Computed values

InGaZnO₄ in the amorphous state, Zn atom (bonded to 4 O; 2.91 Å from the defect) at an O vacancy (charge +2; the missing O was bonded to 2 Ga and 1 Zn; nearest metals Zn at 1.8 Å, Ga at 2.2 Å, Ga at 2.3 Å, Zn at 2.9 Å and Zn at 3.4 Å) by r²SCAN (remark: such values missed their lab check; a learned potential made the glass) => quadrupole coupling C_Q of ⁶⁷Zn -20.2 MHz, field-gradient asymmetry η 0.45
amorphous In-Ga-Zn oxide (In:Ga:Zn = 1:1:2), Zn atom (bonded to 4 O; 3.18 Å from the defect) at interstitial H (charge +1; as a hydroxyl; nearest metals Zn at 2.6 Å, In at 2.6 Å, In at 2.8 Å, Zn at 2.8 Å and Ga at 3.0 Å) by LAK on r2SCAN geometries (remark: such values missed their lab check; a learned potential made the glass) => quadrupole coupling C_Q of ⁶⁷Zn 27.5 MHz
amorphous indium-zinc oxide (2:1 In:Zn), Zn atom (bonded to 4 O; 3.78 Å from the defect) at interstitial H (charge +1; as a hydroxyl; nearest metals In at 2.6 Å, In at 2.6 Å, Zn at 2.7 Å, Zn at 2.8 Å and Zn at 3.0 Å) by r²SCAN (remark: such values missed their lab check; a learned potential made the glass; includes a lasting rearrangement of the glass; the sign means little, as η is near 1) => quadrupole coupling C_Q of ⁶⁷Zn -15.0 MHz, field-gradient asymmetry η 0.90
amorphous InGaZnO_x (In/Ga/Zn molar ratio 1/1/4), Zn atom (bonded to 5 O; to 4 O without the defect; 3.66 Å from the defect) at an O vacancy holding one H (charge -1; as H on metal; the missing O was bonded to 1 Ga and 3 Zn; nearest metals Ga at 1.7 Å, Zn at 2.0 Å, Zn at 2.5 Å, Zn at 2.6 Å and Zn at 3.3 Å) by HSE06 on r2SCAN geometries (remark: such values missed their lab check; a learned potential made the glass; it may ionize in a larger cell; metals trap two of the electrons, and in HSE06 such forms are almost never as stable as charge +1; includes a lasting rearrangement of the glass) => quadrupole coupling C_Q of ⁶⁷Zn 16.6 MHz
amorphous In-Ga-Zn oxide (In:Ga:Zn = 2:2:1), Zn atom (bonded to 4 O; 2.32 Å from the defect) at interstitial H (charge +1; as a hydroxyl; nearest metals Zn at 2.3 Å, Zn at 2.5 Å, In at 2.7 Å, Ga at 2.9 Å and Ga at 3.0 Å) by r²SCAN (remark: such values missed their lab check; a learned potential made the glass; includes a lasting rearrangement of the glass) => quadrupole coupling C_Q of ⁶⁷Zn -20.2 MHz, field-gradient asymmetry η 0.33
amorphous In-Zn oxide (In:Zn = 1:3), Zn atom (bonded to 5 O; 2.34 Å from the defect) at interstitial H (charge +1; as a hydroxyl; nearest metals Zn at 2.3 Å, Zn at 2.3 Å, Zn at 2.5 Å, Zn at 2.5 Å and In at 2.6 Å) by r²SCAN (remark: such values missed their lab check; a learned potential made the glass; the sign means little, as η is near 1) => quadrupole coupling C_Q of ⁶⁷Zn -18.6 MHz, field-gradient asymmetry η 0.95
amorphous InGaZnO_x (In/Ga/Zn molar ratio 5/1/3), Zn atom (bonded to 4 O; 3.13 Å from the defect) at interstitial H (charge +1; as a hydroxyl; nearest metals Ga at 2.4 Å, Zn at 2.5 Å, Zn at 2.6 Å, Zn at 3.1 Å and Ga at 3.2 Å) by r²SCAN (remark: such values missed their lab check; a learned potential made the glass; includes a lasting rearrangement of the glass) => quadrupole coupling C_Q of ⁶⁷Zn 13.2 MHz, field-gradient asymmetry η 0.73
amorphous InGaZnO_x (In/Ga/Zn molar ratio 2/1/1), Zn atom (bonded to 4 O; to 5 O without the defect; 2.55 Å from the defect) at an O vacancy (charge 0; the missing O was bonded to 1 In, 1 Ga and 1 Zn; nearest metals Ga at 1.5 Å, In at 1.9 Å, Zn at 2.5 Å, Ga at 3.4 Å and Zn at 3.5 Å) by r²SCAN (remark: such values missed their lab check; a learned potential made the glass) => quadrupole coupling C_Q of ⁶⁷Zn 30.8 MHz, field-gradient asymmetry η 0.43
amorphous In-Ga-Zn oxide (In:Ga:Zn = 1:3:2), Zn atom (bonded to 4 O at 1.94 to 2.01 Å), defect-free, quenched sample 4 by r2SCAN with semicore states (remark: such values missed their lab check; a learned potential made the glass) => quadrupole coupling C_Q of ⁶⁷Zn -13.1 MHz
amorphous InGaZnO_x (In/Ga/Zn molar ratio 3/1/2), Zn atom (bonded to 5 O at 2.00 to 2.17 Å), quenched, defect-free, sample ID 3 by LAK on r2SCAN geometries (remark: such values missed their lab check; a learned potential made the glass; the sign means little, as η is near 1) => quadrupole coupling C_Q of ⁶⁷Zn -17.0 MHz
amorphous gallium-zinc oxide (1:5 Ga:Zn), Zn atom (bonded to 3 O; to 4 O without the defect; 3.90 Å from the defect) at an O vacancy holding two H (charge 0; as two H on metals; the missing O was bonded to 2 Ga and 1 Zn; nearest metals Ga at 1.7 Å, Zn at 1.9 Å, Ga at 2.9 Å, Zn at 3.4 Å and Zn at 3.6 Å) by r²SCAN (remark: such values missed their lab check; a learned potential made the glass; includes a lasting rearrangement of the glass) => quadrupole coupling C_Q of ⁶⁷Zn 47.2 MHz, field-gradient asymmetry η 0.67
amorphous InGaZnO_x (In/Ga/Zn molar ratio 1/3/6), Zn atom (bonded to 5 O; 3.74 Å from the defect) at interstitial H (charge -1; as a hydroxyl; nearest metals Zn at 2.4 Å, Zn at 2.4 Å, Zn at 2.6 Å, Ga at 2.7 Å and Ga at 2.8 Å) by HSE06 on r2SCAN geometries (remark: such values missed their lab check; a learned potential made the glass; metals trap two of the electrons, and in HSE06 such forms are almost never as stable as charge +1; includes a lasting rearrangement of the glass) => quadrupole coupling C_Q of ⁶⁷Zn 11.2 MHz
amorphous indium-zinc oxide (1:5 In:Zn), Zn atom (bonded to 4 O; 2.74 Å from the defect) at interstitial H (charge +1; as a hydroxyl; nearest metals Zn at 2.4 Å, Zn at 2.4 Å, Zn at 2.6 Å, Zn at 2.7 Å and Zn at 2.7 Å) by LAK on r2SCAN geometries (remark: such values missed their lab check; a learned potential made the glass) => quadrupole coupling C_Q of ⁶⁷Zn 28.7 MHz